DFT results

DFT-PBE run on HfGe2NbO8 in C222 finished: ρ = 5.861 g/cm3, mean nearest-neighbor separation = 1.983 Å, lattice parameter a = 5.498 Å, b lattice parameter = 10.21 Å, c-axis lattice parameter = 5.498 Å, average Nb-site bond length (6 nearest neighbors) = 2.002 Å